* Hf3Ir2CuAl3 [P31m], Pt substituting for Ir, 1 in 6: PET-MAD-S 1.6 (machine-learned potential) substitutional energy -0.2 eV
* RhPd4Zn5 [P4/mmm], (101) surface, 5.9 Å film: PET-OMAD-S (machine-learned potential) γ_surf 1.9 J/m²
* Cu3Al [Pmmn], Au substituting for Al, 1 in 8: HSE06 hybrid DFT density of states within about 0.4 eV of the Fermi energy 0.248 states/eV per atom
* CoCu2Al [R3m, #160]: DFT (PBEsol) mean atomic volume 12 A^3/atom
* MgScCrS4 [Imma, #74], hafnium incorporated on the scandium sublattice (Hf_Sc), substituted fraction x = 1/4: PET-OMat-S (machine-learned potential) substitutional energy 0.6 eV
* PbF3 [Fm-3m, #225]: DFT (PBEsol) electron band mass 0.42 m0
* BaCu4P2 [C2/m, #12], (110) surface, slab thickness = 3.8 Å: r2SCAN meta-GGA work function Φ 3.8 eV
* ScMnFe2C [P4/mmm, #123], neutral carbon vacancy defect (Vac_C), 40-atom supercell: r2SCAN meta-GGA density of states within about 0.4 eV of the Fermi energy 0.866 states/eV per atom, degree of spin polarisation around E_F -32.17 %, net spin magnetisation per cell 23.82 μB, largest atomic spin magnetic moment 3.155 μB
* Ca2TiRh4As3 [P-4m2, #115], neutral interstitial rhodium (Rh_i), 30-atom simulation cell, with respect to the elemental phases: DFT-LDA (remark: doubtful: it includes the strain energy of another functional's geometry) defect formation energy 1.1 eV
* ZrRh2Cu [P4/mmm, #123], zinc incorporated on the copper sublattice (Zn_Cu), substituted fraction x = 1/8: optPBE-vdW (remark: doubtful) density of states within about 0.4 eV of the Fermi energy 0.743 states/eV per atom
* Co4Pt3Ni [Immm, #71], (010) surface, slab thickness = 9.3 Å: DFT (PBEsol) magnetization M 1.2 μB per atom
* Mg3La4Ge [P4/mmm, #123]: SG4 mean atomic volume 29 A^3/atom
* PtIn2 [Fm-3m, #225], rhodium incorporated on the indium sublattice (Rh_In), substituted fraction x = 1/16: HSE06 hybrid DFT (remark: doubtful) density of states within about 0.4 eV of the Fermi energy 0.286 states/eV per atom
* ordered Al1.25Ga0.75NP [P1, #1]: PET-MAD-S 1.6 (machine-learned potential) E_f -0.7 eV atom⁻¹
* Ba2CdB2O6 [C2/m, #12], (100) surface, slab thickness = 12.7 Å: r2SCAN meta-GGA electron affinity (EA) 1.1 eV
* PrZnSbO [P4/nmm, #129], neutral oxygen vacancy defect (Vac_O), 32-atom simulation cell, with respect to the elemental phases: DFT (PBEsol) defect formation energy 5.5 eV
* NbIr2Cu [I4/mmm, #139], (100) surface, slab thickness = 3.9 Å: vdW-DF3-opt1 (remark: doubtful: it includes the strain energy of another functional's geometry) γ_surf 3.0 J/m²
* ordered PtS0.25Se1.75 [P3m1, #156], neutral lithium interstitial defect (Li_i), 36-atom simulation cell, with respect to the elemental phases: MACE-MPA-0 (machine-learned potential) (remark: doubtful: it includes the strain energy of another functional's geometry) defect formation energy -1.0 eV
* SrSiO3 [Pm-3m, #221], molybdenum incorporated on the strontium sublattice (Mo_Sr), substituted fraction x = 1/7: DFT (PBEsol) net spin magnetisation per cell 4 μB, largest atomic spin magnetic moment 3.098 μB
* Sr3Pd4Sb4 [Pmmm], neutral Sr vacancy (12-fold site), 33-atom cell: r2SCAN meta-GGA density of states within about 0.4 eV of the Fermi energy 0.353 states/eV per atom
* Ta4Nb5 [P-3m1, #164], (10-10) surface, slab thickness = 16.1 Å: DFT (PBEsol) work function Φ 3.9 eV
* In5AlAs2P2Sb2 [Pm]: PET-OMAD-S (machine-learned potential) mean atomic volume 28 A^3/atom
* GdRuSi [P4/nmm, #129]: DFT (PBEsol) density of states within about 0.2 eV of the Fermi energy 0.776 states/eV per atom, degree of spin polarisation around E_F -21.09 %, largest atomic spin magnetic moment 6.879 μB
* Nb4SnC2S [P-6m2], (11-20) surface, 6.5 Å film: r2SCAN meta-GGA (remark: doubtful) density of states within about 0.2 eV of the Fermi energy 0.600 states/eV per atom
* Cu2Al [P-3m1, #164], (10-10) surface, slab thickness = 10.7 Å: HSE06 hybrid DFT calculated energy band gap 0.0 eV
* Ga3AlBAs5 [Cm]: PBEsol+D3(BJ) electron band mass 0.29 m0
* TaSn2Pt2Se10 [P-3m1, #164], neutral tin-on-platinum antisite (Sn_Pt), 45-atom supercell: HSE06+D3(BJ) density of states within about 0.4 eV of the Fermi energy 0.138 states/eV per atom
* CaZr2TeO8 [Cmmm], P substituting for O (next to 1 Ca, 1 Te and 1 Zr), 1 in 16: r2SCAN meta-GGA a 6.852 Å, length of lattice vector b 7.272 Å, lattice constant c 6.706 Å, average bond length at the dopant site (3 nearest neighbors) 2.330 Å, relative change in volume per atom 8.458 %
* Rb3RhCl5F [Cm]: HSE06 hybrid DFT D_calc 2.733 g cm⁻³, average nearest-neighbor distance ⟨d_NN⟩ 2.448 Å, a 12.06 Å, length of lattice vector b 7.285 Å, lattice constant c 7.757 Å, lattice parameter β (conventional cell) 97.92 °
* TiCo3 [I4/mmm], (100) surface, 5.3 Å film: SevenNet-0 (machine-learned potential) γ_surf 2.2 J/m²
* Y5PdCu4 [P4/mmm], neutral Pd vacancy, 40-atom cell, from the pure elements: PET-OMat-S (machine-learned potential) defect formation energy 2.1 eV
* CuAu-type CuInS2, germanium incorporated on the copper sublattice (Ge_Cu), substituted fraction x = 1/8: r²SCAN+SOC calculated width of the largest electronic gap close to E_F 0.506 eV, calculated electronic gap between occupied and empty levels 0.000 eV [experiment: undoped CuInS2 (chalcopyrite): band gap 1.5 eV (direct, rounded value)]